Calculations on PuPtP (P63/mmc) with DFT-r2SCAN yield an elastic shear modulus of 53 GPa and a Young's modulus E of 140 GPa.

With DFT-r2SCAN, we obtain for Ga$_{2}$Na$_{2}$GeS$_{6}$ (Fdd2) a theoretical density of 2.86 g/cm³, an energy above the convex hull of competing phases of -28 meV atom⁻¹ and a cohesive energy per atom of 3.63 eV atom⁻¹. Measurements on it find a density of 2.918 g/cm³ (orthorhombic, from X-ray cell).

With DFT-HSE06, we obtain for CaTi4N6 (Cmcm) a HSE06 maximum zone-center phonon frequency without the non-analytical term correction of 942 1/cm, a HSE06 I$_{IR}$ of the most intense line of 9385 km/mol per formula unit, a total IR intensity per unit volume (HSE06) of 286.65 km/mol per Å³, a strongest IR line intensity normalized to the sum of all IR intensities, calculated with HSE06 of 28 % and a HSE06 frequency of the most intense IR mode of 271 1/cm.

With DFT-r2SCAN, we obtain for Rh$_{3}$Y$_{2}$La$_{2}$ (C2/m) a ΔE$_{f}$ of -0.7 eV atom⁻¹.

With r²SCAN+rVV10, we obtain for Sr2ScGaO5 (Ima2) an elastic shear modulus of 64 GPa and a Young's modulus E of 164 GPa.

With PBEsol, for the best-conducting or the mean polarisation, we obtain for ScTe (P63/mmc) (wavelength: 555, thickness: 200) (remark: above a zero of ε1 at 1.97 eV that is too damped to count) a lowest plasmon resonance energy (max-conductivity or avg. polarization) of 16.20 eV.

With DFT-r2SCAN, we obtain for Ga$_{4}$Cu$_{4}$Hf$_{3}$ (Immm) an electrical resistivity due to phonon scattering at 300 K in the direction of highest conductivity, calculated with r²SCAN of 20.59 uOhm cm.

Calculations on Ru$_{2}$LaC$_{2}$ (I4/mmm) with DFT-r2SCAN yield a magnetic moment of 0.0 Bohr magnetons per atom.

Calculations on the (010) surface of MgAg2 (Cmcm) with DFT-r2SCAN yield a specific surface energy of 0.9 J/m^2.

With r²SCAN+rVV10, we obtain for In$_{2}$Mn$_{2}$O$_{7}$ (Fd-3m) a magnetic moment of 0.5 Bohr magnetons per atom.

With DFT-HSE06, we obtain for AlInAg$_{2}$Se$_{4}$ (I-4) a theoretical energy band gap of 1.6 eV.

Calculations on Bi$_{2}$Ca$_{2}$O$_{5}$ (P-1) with r²SCAN+rVV10 yield a volume of 16 Å3/atom.

With Boltzmann equation in PET-MAD, on a structure that the potential relaxed and DFT didn't, we obtain for Al$_{2}$MgTe$_{4}$ (I-4) (temperature: 300) an average κ$_{L}$ at 300 K (MLIP, BTE) of 5.50 W/mK, a largest principal value of the lattice thermal conductivity tensor at 300 K (machine learning interatomic potential, phonon BTE) of 6.59 W/mK, a smallest eigenvalue of κ$_{lat}$ (ML potential, phonon BTE, T = 300 K) of 4.96 W/mK, a ratio of largest to smallest principal lattice thermal conductivity at 300 K from the phonon Boltzmann equation with a machine-learnt potential of 1.33, an average lattice thermal conductivity without isotope scattering at 300 K from the Boltzmann transport equation with a machine-learned interatomic potential of 5.69 W/mK and a mean ratio of phonon linewidth to phonon frequency at 300 K from the Boltzmann equation with MLIP force constants of 0.70 %.

With DFT-r2SCAN, we obtain for the (1-10) facet of HfNa$_{2}$Si$_{2}$O$_{7}$ (P-1) a VBM depth below vacuum of 5.8 eV.

With DFT-r2SCAN, we obtain for BaMo$_{2}$O$_{12}$As$_{2}$ (P2$_{1}$/c) an aa component of the lattice thermal conductivity tensor at 300 K (BTE with r2SCAN force constants) of 2.63 W/mK, a component of the lattice thermal conductivity tensor along b at 300 K (DFT-r2SCAN, BTE) of 1.43 W/mK, a c-axis lattice thermal conductivity at 300 K from the Boltzmann transport equation with r2SCAN of 1.26 W/mK, a MFP below which phonons contribute 50% of κ$_{lat}$ at 300 K (r²SCAN, BTE) of 7.5 nm, an average LTC at 300 K excluding isotope scattering, from r2SCAN Boltzmann transport calculations of 1.77 W/mK and a four-phonon contribution to the total scattering rate of heat-carrying phonons at 300 K (BTE, r2SCAN) of 14.5 %.

Calculations on the (0001) facet of GaNiHf (P-62m) (spin polarisation off) with DFT-r2SCAN yield a specific surface energy of 2.3 J/m^2.

With DFT-r2SCAN, we obtain for the (121) surface of NbMo3 (Immm) a specific surface energy of 3.2 J/m^2.

With r²SCAN+rVV10, we obtain for the (001) facet of SnBa$_{6}$O$_{2}$ (C2/m) an electron work function of 2.7 eV.

Calculations on Ti$_{3}$AsN$_{2}$ (P6$_{3}$/mmc) with DFT-r2SCAN yield a magnetic moment of 0.0 Bohr magnetons per atom.

Calculations on CoCu$_{6}$O$_{8}$Cl (Fm-3m) with r²SCAN, with a whole hole yield a full-core-hole (FCH) O 1s photoabsorption cross section at the lowest-energy peak of 0.686 Mb.

Calculations on InHg$_{2}$Pd$_{5}$ (I4/mmm) with DFT-r2SCAN yield a volume of 17 Å3/atom.

Calculations on CdAg$_{2}$SiSe$_{3}$S (Pmn2$_{1}$) with DFT-HSE06 yield a theoretical minimum direct band gap of 1.76 eV.

With DFT-r2SCAN, we obtain for Al$_{4}$GaFe$_{5}$ (P4/mmm) an elastic shear modulus of 81 GPa and a Young's modulus E of 205 GPa.

With Eliashberg theory (on r²SCAN's linear response, with PBEsol's spin-orbit correction), we obtain for IrPtTe$_{3}$ (R-3m) a λ × mean-squared phonon energy of 96.8 meV² and a logarithmic average phonon frequency ω$_{log}$ in r2SCAN, including any spin-orbit correction of 10.0 meV.

With DFT-HSE06, we obtain for Sr2Sn3O8 (P63mc) a theoretical energy band gap of 3.6 eV.

Calculations on Bi3FeO7 (P21) with r²SCAN+U yield a largest atomic magnetic moment of 3.90 μB, a saturation magnetisation μ_0M_s of 0.00 T and a FM stabilisation energy against the most favourable competing order of -35 meV per magnetic atom.

Calculations on CuDyBaTe$_{3}$ (Cmcm) with r²SCAN+rVV10, at 300 K with vibrations yield a r2SCAN volume at 300 K including vibrational effects of 31.16 Å3/atom.

With DD-r²SCANH with spin-orbit coupling, we obtain for ZrCu$_{2}$Sr$_{2}$S$_{5}$ (C2/m) an E$_{g}$^dir − E$_{g}$ (DD-r2SCANH) of 0.24 eV.

Calculations on Sn$_{2}$IrSr (Cmcm) (spin polarisation off) with r²SCAN+rVV10 yield a theoretical density of 8.98 g/cm³, a cohesive energy per atom of 4.74 eV atom⁻¹ and a N(E$_{F}$) of 0.405 per eV per atom.

With DFT-r2SCAN, we obtain for the (101) facet of Ga$_{4}$Au$_{3}$Sr (P4/mmm) an electron work function of 3.3 eV.

With rev-vdW-DF2, we obtain for AlYC (Cmcm) a ΔE$_{f}$ of -0.3 eV atom⁻¹.

With DFT-HSE06, we obtain for La$_{2}$O$_{4}$ (C2/m) a highest principal lattice thermal conductivity at 300 K from the Peierls–Boltzmann equation with the HSE06 hybrid functional of 9.19 W/mK and a κ$_{L}$ enhancement of the isotopically pure crystal over natural abundance at 300 K in HSE06 of 0.03 %.